Computed values

| Formula | Case | Method | Remark | Reaction energy of the ligand's uptake [eV] |
|---|---|---|---|---|
| fluorinated (110) surface of rutile SnO2 bearing 9.3 F atoms per nm² | reaction Sn(OiPr)2* + F* + iPrOH(g) → Sn(OiPr)3* + HF(g) at a top Sn atom (originally bonded to 5 O and 1 F), A = 1.29 nm² per surface cell | rev-vdW-DF2//r2SCAN+rVV10 | not checked against measurements; a state may be metastable; sensitive to the slab's thickness | 0.47 |
| fluorinated bixbyite In2O3(111), with 3.4 F per nm² | reaction In(N2H4)* + N2H4(g) → In(N2H4)2* at a top In atom (originally bonded to 3 O and 3 F), 1.78 nm² cell | HSE06-D3(BJ)//r2SCAN+rVV10 | not checked against measurements; a state may be metastable | 0.30 |
| (10-10)-oriented LaCl3 surface | reaction La(CF3COO)* + Cl* + CF3COOH(g) → La(CF3COO)2* + HCl(g) at a top La atom (originally bonded to 8 Cl), A = 1.96 nm² per surface cell | ωB97M-V//r2SCAN+rVV10 | not checked against measurements | -0.25 |
| amorphous form of HfF4 | reaction HfH3* + F* + H2(g) → HfH4* + HF(g) at a top Hf atom (originally bonded to 6 F), A = 1.39 nm² per surface cell | HSE06-D3(BJ)//r2SCAN+rVV10 | not checked against measurements; includes a rearrangement of the surface; one site of one small amorphous model | 1.94 |
| fivefold site of GaF3(01-12) | reaction Ga(OH)2* + F* + H2O(g) → Ga(OH)3* + HF(g) at a top Ga atom (originally bonded to 5 F), A = 2.01 nm² per surface cell | HSE06-D3(BJ)//r2SCAN+rVV10 | not checked against measurements | 0.06 |
| (110)-oriented MgF2 surface | reaction Mg* + F* + NH3(g) → Mg(NH2)* + HF(g) at a top Mg atom (originally bonded to 5 F), A = 1.58 nm² per surface cell | r2SCAN+rVV10 | not checked against measurements; a state may be metastable | 1.84 |
| surface-fluorinated monoclinic HfO2(-111) (F coverage: 18.3 atoms/nm²) | reaction Hf(OCH3)3* + F* + Si(CH3)3(OCH3)(g) → Hf(OCH3)4* + SiF(CH3)3(g) at a top Hf atom (originally bonded to 6 F; already out on the surface, 6.3 Å from its lattice site), restructured surface, 1.31 nm² supercell | r2SCAN+rVV10 | not checked against measurements; includes a rearrangement of the surface; the surface has many rebuilt forms, and lower ones may exist; the surface is metastable, as it has a lower form | -0.33 |
| (001)-oriented SnF4 surface | reaction SnH2* + F* + H2(g) → SnH3* + HF(g) at a top Sn atom (originally bonded to 6 F), A = 1.65 nm² per surface cell | RPBE//r2SCAN+rVV10 | not checked against measurements; a state may be metastable | 0.72 |
| beta-ZrF4 (-111) | reaction ZrH* + F* + SiH4(g) → ZrH2* + SiH3F(g) at a top Zr atom (originally bonded to 6 F), A = 1.80 nm² per surface cell | r2SCAN+rVV10 | not checked against measurements | 0.96 |
| sixfold-coordinated site on the α-AlF3 (01-12) surface | reaction Al(NH2)* + F* + NH3(g) → Al(NH2)2* + HF(g) at a top Al atom (originally bonded to 6 F), A = 1.92 nm² per surface cell | rev-vdW-DF2//r2SCAN+rVV10 | not checked against measurements | 0.50 |
| MgO (100) surface, no adsorbates | reaction MgCl2(N2H4)* + N2H4(g) → MgCl2(N2H4)2* at a top Mg atom (originally bonded to 5 O), A = 1.41 nm² per surface cell | ωB97M-V//r2SCAN+rVV10 | not checked against measurements; a state may be metastable | -1.20 |
| amorphous SiO2 with 1.4 free OH per nm² | reaction Si* + H(Me2amd)(g) → Si(Me2amd)* + H* (on O) (Me2amd = N,N'-dimethylacetamidinate) at a top Si atom (originally bonded to 4 O), 1.45 nm² cell | HSE06-D3(BJ)//r2SCAN+rVV10 | not checked against measurements; another Si also takes a fifth neighbour, which the equation doesn't show; one patch of a glass that a learned potential made; the site is in a strained three-membered ring; the surface is metastable, as it has a lower form | -1.97 |